1. low-density amorphous InGaZnO4 (5.53 g/cm³), O atom (bonded to 2 In and 2 Zn at 1.94 to 2.36 Å), pristine, quenched model 8: HSE06 on r²SCAN geometries (remark: such values missed their lab check; a learned potential made the glass) ¹⁷O QCC (C_Q) 1.30 MHz